SiH3SiH2 on the CH2CHCH2-modified NiSi2(111) slab (silicon termination, initial CH2CHCH2 surface density 5.2 per nm²), 1.15 nm² cell
functional: rev-vdW-DF2
remark: the surface itself rearranges; the layer rearranges into a higher form than its reference, and a lower one may exist; the layer has a lower arrangement that the search missed; the search may have missed a lower arrangement of the layer
net Bader charge on the adsorbate: -0.19 e
work function change on adsorption: 0.08 eV
highest harmonic wavenumber of the adsorbate: 2191 cm-1

HCOO adsorbed on Rh(211) precovered with 1.7 hfac per nm², 1.78 nm² cell, hfac: hexafluoroacetylacetonate
functional: rev-vdW-DF2
remark: the layer has a lower arrangement that the search missed; the search may have missed a lower arrangement of the layer
net Bader charge on the adsorbate: -0.48 e
work function change on adsorption: -0.10 eV
highest harmonic wavenumber of the adsorbate: 2966 cm-1

CHCCHCHCHC adsorbed on Ni/Si-terminated NiSi(010) (axes b < a < c)
functional: rev-vdW-DF2
remark: the surface itself rearranges
net Bader charge on the adsorbate: -3.11 e
work function change on adsorption (one adsorbate per 1.16 nm²): -0.63 eV
highest harmonic wavenumber of the adsorbate: 3072 cm-1